First-principles data

[PET-MAD-S 1.6+D3(BJ) (machine-learned potential)] FrKBr2 [R-3m]: V/N = 43 Å³/atom
[HSE06] WSi [P213], on the lattice of CrSi: calculated band gap E_g = 0.0 eV
[HSE06] ordered Mg0.25Cd0.75Te [Pmm2], +1.2% [001]/[010] shear strain (remark: without LO-TO splitting): highest phonon wavenumber at q = 0 (without LO–TO splitting) = 251 cm-1
[rVV10] Au2CuAsS4 [I-42m] (remark: doubtful: it includes the strain energy of another functional's geometry): E_f = 0.0 eV per atom